{"compound": "ClF6NO2", "space_group": "Cm", "method": "the Bethe-Salpeter equation for an X-ray absorption spectrum (on r2SCAN's bands)", "cross-section at the first peak of the O K edge by the Bethe-Salpeter equation [Mb]": 3.683}